First-principles data

face-centered cubic platinum, +3% strain along the [111] axis, no transverse cell relaxation by WC => ρ0λ within the basal plane 3.468 10⁻¹⁶ Ω m², product of resistivity and electron mean free path along the c direction 3.918 10⁻¹⁶ Ω m²
BiLaK2Se4 (P2/m) by r²SCAN (remark: doubtful: two programs disagree under PBEsol) => CBM effective mass 0.37 m₀
GaIn2Ir3Hf3Mg3 (Imm2) by PET-OMAD-S (machine-learned potential) => polycrystalline transverse sound velocity 1.863 km/s, θD from the mean sound velocity 242.7 K
ZnPt4 (I4/m) by MACE-MPA-0 (machine-learned potential) => volume 15.3 Å3/atom
BiBaSbO6 (P312) by MACE-MPA-0 (machine-learned potential) => formation energy from the elements -1.80 eV atom⁻¹
Sr2BaBPO3 (P6_3mc) by GGA-PBEsol => polycrystalline transverse sound velocity 2.844 km/s, θD from the mean sound velocity 348.7 K
lithium tetrachlorozincate (P-42m) by r²SCAN => total (electronic + ionic) dielectric constant 4.7
ordered Cs2AuP0.5Sb0.5 (Amm2) by r²SCAN => lowest optical phonon frequency at Γ (imaginary shown as negative) 26.91 cm⁻¹, ⟨ε∞⟩ 6.271, static refractive index n(0) averaged over directions 2.504
RbKPdBr4 (Pmmm), at 6 GPa by DFT-LDA (remark: without LO-TO splitting) => maximum zone-center phonon frequency (no LO-TO splitting) 282 cm⁻¹
TaLiNa2S4 (P-42m), -2% uniaxial deformation along [100] by GGA-PBEsol => lowest optical phonon frequency at Γ (imaginary shown as negative) 35.78 cm⁻¹
CdI2-type zirconium ditelluride, +2% uniaxial deformation along [11-20] by HSE06+D3(BJ) => calculated energy gap 0.00 eV
ordered SrBr0.75Cl1.25 (Pm) by TM => ΔE_mix vs. Pnma SrBr2 and Pnma SrCl2 9.420 meV atom⁻¹